* TaTiC (space group Cm, No. 8): r²SCAN electron-phonon coupling constant λ 0.623, electrons' mean free path at 300 K 2.075 nm